DFT results

[GGA-PBEsol] Ti3Pt3Ge2C in I-4m2, #119: volume = 16 Å³ per atom
[GGA-PBEsol] RbCdSbCl6 in P312, #149: volume = 32 Å³ per atom